Formula	experiment	Theory	Heat of formation [eV atom⁻¹]
chalcopyrite-type zinc tin phosphide	formation enthalpy = -86.6 kJ/mol	GGA-PBEsol	-0.19